Simulation summary

MgCdTe<sub>2</sub> (P3m1, No. 156), +1.5% [11-20] uniaxial strain
functional: LDA
volume: 33.0 Å³/atom